## MgHfZrIn (Pmma), 1 + 1 superlattice
r²SCAN+SOC results
remark: doubtful: it includes the strain energy of another functional's geometry
formation energy: -0.2 eV per atom

## monoclinic Am₂O₂BrCl (P2₁/m), superlattice with a 2 + 2 repeat
PBEsol results
formation energy: -2.7 eV per atom

## monoclinic Sc₂Fe₂CoAl (C2/m)
PET-OMat-S (machine-learned potential) results
formation energy: -0.4 eV per atom

## rhombohedral ordered In₂Se₀.₅S₀.₅ (R-3m), superlattice with a 2 + 2 repeat
PET-MAD-S 1.6 (machine-learned potential) results
formation energy: -0.4 eV per atom

## Sc2NiRuGa2 (Pmma), 2 + 2 superlattice
r²SCAN+rVV10 results
formation energy: -0.6 eV per atom

## rhombohedral CsNiS₂ (R-3m)
SOGGA results
remark: doubtful: it includes the strain energy of another functional's geometry
formation energy: -0.5 eV per atom

## rhombohedral TiTaRuNi₃ (R3m)
HSE06 results
formation energy: -0.2 eV per atom

## AgInSe2 (R-3m)
HSE06 results
formation energy: -0.4 eV per atom
lab value: AgInSe2 (I-42d): formation enthalpy -241.8 kJ/mol

## tetragonal MgAg₂SnTe₄ (P-42m)
r2SCAN results
formation energy: -0.4 eV per atom

## orthorhombic Ca₂PdIrIn (Pmmm), superlattice with a 1 + 1 repeat
SOGGA11 results
remark: doubtful: it includes the strain energy of another functional's geometry
formation energy: -0.5 eV per atom

## tetragonal Sc₄FeCo (I422)
PBEsol results
formation energy: -0.2 eV per atom

## orthorhombic La₄GePTe₂ (Cmmm)
r²SCAN+SOC results
remark: doubtful: it includes the strain energy of another functional's geometry
formation energy: -1.6 eV per atom

## Rb2ZrBr6 (Fm-3m)
HSE06 results
formation energy: -1.9 eV per atom

## Mn2NiPdAl4 (Pmmm), 2 + 2 superlattice
MACE-MPA-0 (machine-learned potential) results
formation energy: -0.5 eV per atom

## tetragonal Fe₃AlGe₂ (P4/mmm)
r2SCAN results
formation energy: 0.1 eV per atom

## hexagonal MgAuB₄ (P6/mmm), superlattice with a 1 + 1 repeat
PBEsol results
formation energy: 0.3 eV per atom